DFT results

Task: estimate the r2SCAN result for a (100) slab of ordered Mg$_{0.75}$Zn$_{0.25}$O in I4/mmm, no. 139.
Answer: E$_{surf}$ 1.02 J m⁻²

Q: What does r2SCAN give for a (30$\bar{3}$1) slab of La$_{3}$Ni$_{2}$PtAl$_{3}$ in P$\bar{6}$2m, no. 189 (NM calculation)?
A: The E$_{surf}$ is 1.19 J m⁻².

Q: What does r²SCAN+rVV10 give for a (10$\bar{1}$3) slab of wurtzite AlP?
A: The E$_{surf}$ is 1.31 J m⁻².

Q: What does r2SCAN give for a (0001) slab of Sn$_{5}$As$_{6}$ in R3m, no. 160?
A: The E$_{surf}$ is 0.07 J m⁻².

Q: What does r2SCAN give for a (111) slab of Ti$_{4}$Os$_{2}$O in Fd$\bar{3}$m, no. 227?
A: The E$_{surf}$ is 2.33 J m⁻².

Q: What does r2SCAN give for a (101) slab of Zr$_{2}$Si$_{3}$ in Pmma, no. 51?
A: The E$_{surf}$ is 1.67 J m⁻².

Task: estimate the r2SCAN result for the (11-20) surface of Mg24In2Te13Se13 in R3.
Answer: E$_{surf}$ 0.49 J m⁻²

Q: What does r²SCAN+rVV10 give for a (001) slab of Ac$_{2}$MgHfTe$_{6}$ in P2$_{1}$/c, no. 14?
A: The E$_{surf}$ is 0.53 J m⁻².

Task: estimate the r2SCAN result for a (001) slab of Zn$_{2}$Sn$_{3}$Ta$_{2}$O$_{13}$ in P$\bar{1}$, no. 2.
Answer: E$_{surf}$ 1.08 J m⁻²

Task: estimate the r2SCAN result for the (110) surface of ZnSiP2 in Pca21.
Answer: E$_{surf}$ 0.90 J m⁻²

Q: What does r2SCAN give for a (100) slab of Al$_{2}$SnO$_{4}$ in Ama2, no. 40?
A: The E$_{surf}$ is 0.95 J m⁻².

Task: estimate the r2SCAN result for the (120) surface of MgCdZn3O5 in Pna21.
Answer: E$_{surf}$ 1.14 J m⁻²

Task: estimate the r²SCAN+rVV10 result for a (0001) slab of TlZr$_{2}$AsTe$_{2}$ in P$\bar{3}$m1, no. 164.
Answer: E$_{surf}$ 0.35 J m⁻²

Task: estimate the r²SCAN+rVV10 result for the (11-20) surface of CsScSeS in R3m.
Answer: E$_{surf}$ 0.54 J m⁻²

Task: estimate the r2SCAN result for the (031) surface of Ru3Rh in Amm2.
Answer: E$_{surf}$ 3.05 J m⁻²

Task: estimate the r2SCAN result for a (010) slab of In$_{2}$TiNb$_{12}$O$_{33}$ in Cmmm, no. 65.
Answer: E$_{surf}$ 0.07 J m⁻²

Q: What does r²SCAN+rVV10 give for the (100) surface of Ti5Os8Sn3 in Pm-3m (remark: may be polar)?
A: The E$_{surf}$ is 3.09 J m⁻².

Task: estimate the r2SCAN result for a (11$\bar{2}$0) slab of ordered In$_{1.25}$Ga$_{0.75}$O$_{3}$ in P6$_{3}$/mmc, no. 194.
Answer: E$_{surf}$ 1.33 J m⁻²

Q: What does r2SCAN give for a (102) slab of omega-FeCu$_{2}$Al$_{7}$ (NM calculation)?
A: The E$_{surf}$ is 1.56 J m⁻².

Task: estimate the r2SCAN result for the (301) surface of BeBCN3 in C2221.
Answer: E$_{surf}$ 2.42 J m⁻²

Task: estimate the r2SCAN result for a (001) slab of SrBeF$_{4}$ in P2$_{1}$/c, no. 14.
Answer: E$_{surf}$ 0.47 J m⁻²

Task: estimate the r2SCAN result for a (001) slab of Ca$_{5}$Sn$_{2}$Te$_{8}$ in Immm, no. 71.
Answer: E$_{surf}$ 0.29 J m⁻²

Q: What does r²SCAN+rVV10 give for a (20$\bar{3}$) slab of LiBi$_{4}$S$_{7}$ in C2/m, no. 12?
A: The E$_{surf}$ is 0.32 J m⁻².

Q: What does r2SCAN give for the (10-10) surface of Os3B4 in P63/mmc?
A: The E$_{surf}$ is 2.88 J m⁻².